Simulation summary

| Formula | System | Method | Remark | Result |
|---|---|---|---|---|
| amorphous SiO2 with 4.1 OH per nm² | reaction O-H* + Ru(EtCp)2 → O-Ru(EtCp)* + EtCpH (Ru(EtCp)2 = bis(ethylcyclopentadienyl)ruthenium) at a full inhibitor layer of (tert-butyl)(dimethylamino)dimethylsilane (bound by SiMe2(tBu)(NMe2) + H* → SiC6H15* + C2H7N; 2.1 per nm²), 1.45 nm² cell, gas at 10 Pa | transition-state theory on rev-vdW-DF2//r²SCAN+rVV10 | not checked against measurements; an unconfirmed saddle; one patch of a glass that a learned potential made; the slab has a lower form; with estimated vibrations | Arrhenius activation energy E_a with the adsorbed state as initial state, T = 250 °C 2.45 eV; base-10 logarithm of the unimolecular rate constant from the adsorbed state in s⁻¹ at 250 °C -12.6; log10 of the reactive sticking coefficient at 250 °C -24.5 |
| a-HfO2 slab with 6.7 surface OH per nm² | reaction O-H* + GeCl4 → O-GeCl3* + HCl, 1.19 nm² cell, gas at 10 Pa | transition-state theory on r²SCAN+rVV10 | this method missed its lab check on sticking probabilities; a higher saddle may lie on the way; one patch of a glass that a learned potential made; the saddle may be that of another motion | Arrhenius activation energy E_a with the adsorbed state as initial state, T = 250 °C 0.45 eV; log10 of the attempt frequency for reaction from the adsorbed state in s⁻¹ at 250 °C 14.6; base-10 logarithm of the unimolecular rate constant from the adsorbed state in s⁻¹ at 250 °C 10.2; log10 of the reactive sticking coefficient at 250 °C 0.0 |
| bare W(110) | reaction Si(OH)(OtBu)3 → Si(OtBu)3* + OH* (Si(OH)(OtBu)3 = tris(tert-butoxy)(hydroxy)silane) at a full inhibitor layer of butanethiol (bound by BuSH → C4H9S* + ½ H2; 6.1 per nm²), 1.48 nm² cell, gas at 10 Pa | transition-state theory on rev-vdW-DF2//r²SCAN+rVV10 | not checked against measurements; a surface atom is drawn up, over an unknown barrier; from a constrained structure, not a true saddle; its electronic state is in doubt; with estimated vibrations | Arrhenius activation energy E_a with the adsorbed state as initial state, T = 250 °C 9.97 eV; base-10 logarithm of the unimolecular rate constant from the adsorbed state in s⁻¹ at 250 °C -84.6; log10 of the reactive sticking coefficient at 250 °C -100.1 |
| clean TiN(100) | reaction [C4H10Si]H* + MoCl5 → [C4H10Si]MoCl4* + HCl at a full inhibitor layer of butylsilane (bound by SiH3(nBu) → SiC4H11* + ½ H2; 5.6 per nm²), less one molecule per cell,, 1.78 nm² cell, gas at 10 Pa | transition-state theory on optB88-vdW//r²SCAN+rVV10 | not checked against measurements; a lower path may exist; from a constrained structure, not a true saddle; other bonds change too; the adsorbed precursor is ionized, so this holds only at about one per cell; the true top may be higher; with estimated vibrations | Arrhenius activation energy E_a with the adsorbed state as initial state, T = 400 °C 3.28 eV; base-10 logarithm of the unimolecular rate constant from the adsorbed state in s⁻¹ at 400 °C -13.8 |
| pristine Cu(111) | reaction Ru(tmm)(CO)3 → Ru(tmm)(CO)2* + CO* (Ru(tmm)(CO)3 = tricarbonyl(trimethylenemethane)ruthenium) at a full inhibitor layer of 1,3-diisopropylimidazol-2-ylidene (bound by IiPr → IiPr*; 1.3 per nm²), 1.48 nm² cell, gas at 10 Pa | transition-state theory on optB88-vdW//r²SCAN+rVV10 | not checked against measurements; from a constrained structure, not a true saddle; the inhibitors move aside, over an unknown barrier; the top may be a constrained point on the way into the layer; with estimated vibrations | Arrhenius activation energy E_a with the adsorbed state as initial state, T = 250 °C 1.09 eV; base-10 logarithm of the unimolecular rate constant from the adsorbed state in s⁻¹ at 250 °C 1.5; log10(k_−1/s⁻¹) for the reverse step at 250 °C 4.1; log10 of the site-normalized forward reaction rate in s⁻¹ at 250 °C, treating the reaction as irreversible -6.8 |
| pristine Ru(0001) | reaction Cu(hfac)2 → C10HCuF12O4* + H* (by C-H scission; Cu(hfac)2 = bis(hexafluoroacetylacetonato)copper), 1.57 nm² cell, gas at 10 Pa | transition-state theory on optB88-vdW//r²SCAN+rVV10 | r2SCAN+rVV10 missed its lab check on sticking probabilities; crowded by its periodic images; the adsorbed molecule has a nearly broken bond | Arrhenius activation energy E_a with the adsorbed state as initial state, T = 250 °C 1.41 eV; base-10 logarithm of the unimolecular rate constant from the adsorbed state in s⁻¹ at 250 °C -0.1 |
| amorphous Si3N4 with 4.3×10¹⁴ cm⁻² NH2 and 4.3×10¹⁴ cm⁻² NH | reaction N-H* + HfCp(NMe2)3 → N-Hf(C5H5)(NMe2)2* + HNMe2 (HfCp(NMe2)3 = (cyclopentadienyl)tris(dimethylamido)hafnium), 1.16 nm² cell, gas at 10 Pa | transition-state theory on HSE06-D3(BJ)//r²SCAN+rVV10 | r2SCAN+rVV10 missed its lab check on sticking probabilities; a lower, reacted state exists; its edge-sharing tetrahedra may be unusually reactive; one patch of a glass that a learned potential made; the slab has a lower form | Arrhenius activation energy E_a with the adsorbed state as initial state, T = 250 °C 0.53 eV; base-10 logarithm of the unimolecular rate constant from the adsorbed state in s⁻¹ at 250 °C 6.0; log10(k_−1/s⁻¹) for the reverse step at 250 °C 9.6; log10 of the reactive sticking coefficient at 250 °C -2.6 |